Within DFT (PBE), orthorhombic NdMn₂In₉ (Cmmm) is found to have a volume per atom of 23.8 Å³/atom.